Simulation summary

[GGA-PBEsol] KCuO2, (100) film, about 9 Å thick: calculated band gap = 0.34 eV